{"compound": "ordered GaP0.5Sb0.5", "space_group": "C2/m", "method": "HSE06 hybrid DFT", "formation energy [eV/atom]": 0.01}
{"compound": "Cu2GaAlTe4", "space_group": "I-4", "method": "MACE-MPA-0 (machine-learned potential)", "formation energy [eV/atom]": -0.34}
{"compound": "Ca2RhAgN", "space_group": "P4/mmm", "method": "DFT-LDA", "formation energy [eV/atom]": -0.71}
{"compound": "Pt2CuAl3", "space_group": "P-3m1", "method": "rSCAN", "formation energy [eV/atom]": -0.81}
{"compound": "TiCu3Al2", "space_group": "P4/mmm", "method": "HSE06 hybrid DFT", "formation energy [eV/atom]": -0.23}
{"compound": "Sc3ZrN4", "space_group": "Cmmm", "method": "HSE06 hybrid DFT", "formation energy [eV/atom]": -2.07}
{"compound": "GeSiCSn", "space_group": "R3m", "method": "HSE06 hybrid DFT", "formation energy [eV/atom]": 0.39}
{"compound": "ZrTiTe4Br4", "space_group": "C2", "method": "DFT-LDA", "formation energy [eV/atom]": -1.02}
{"compound": "InGeBi", "space_group": "Cm", "method": "HSE06 hybrid DFT", "formation energy [eV/atom]": 0.24}
{"compound": "NbMoRu", "space_group": "P4/nmm", "method": "MS-B86bl", "remark": "doubtful: it includes the strain energy of another functional's geometry", "formation energy [eV/atom]": -0.09}
{"compound": "BiIn2LaTe6", "space_group": "Cm", "method": "rev-vdW-DF2", "remark": "doubtful: it includes the strain energy of another functional's geometry", "formation energy [eV/atom]": -0.50}
{"compound": "In2Ga3AlAs6", "space_group": "Pmm2", "method": "optB88-vdW", "remark": "doubtful: it includes the strain energy of another functional's geometry", "formation energy [eV/atom]": -0.33}
{"compound": "Sn4SSe2Te", "space_group": "C2/m", "method": "PET-OMAD-S (machine-learned potential)", "formation energy [eV/atom]": -0.40}
{"compound": "Sr2Ir3Ge", "space_group": "R-3m", "method": "rMS-RPBEl", "remark": "doubtful: it includes the strain energy of another functional's geometry", "formation energy [eV/atom]": -0.22}
{"compound": "Ba2Mg2As2O", "space_group": "P63/mmc", "method": "DFT (PBEsol)", "formation energy [eV/atom]": -1.51}
{"compound": "ZrAgGe2", "space_group": "P4/nmm", "method": "DFT (PBEsol)", "formation energy [eV/atom]": -0.47}